Simulation summary

Compound  Space group  Case  Functional  Remark  E_surf [J m⁻²]
Y₆N₅F (010) surface  C2/m, #12  t_film = 15.5 Å  r2SCAN meta-GGA  -  2.57
Ti₄WRu₃ (110) surface  P4/mmm, #123  t_film = 10.8 Å  GGA-PBEsol  -  2.87
Y4SiGeS2  I-4m2  (100) surface, 11.3 Å film  r²SCAN+SOC  doubtful: it includes the strain energy of another functional's geometry  0.79
Cd₅STe₄ (100) surface  Imm2, #44  t_film = 4.5 Å  MACE-MPA-0 (machine-learned potential)  -  0.15
CaPtZn₃ (110) surface  Cmcm, #63  t_film = 5.1 Å  r2SCAN meta-GGA  -  0.97
YAgS₂ (100) surface  P2/m, #10  t_film = 13.0 Å  N12  doubtful: it includes the strain energy of another functional's geometry  0.26
Y₃PSb₂ (100) surface  I4/mmm, #139  t_film = 4.2 Å  WC  doubtful: it includes the strain energy of another functional's geometry  1.06
Co₂Pt (001) surface  I4₁/amd, #141  t_film = 11.0 Å  r2SCAN meta-GGA  doubtful: it includes the strain energy of another functional's geometry  1.86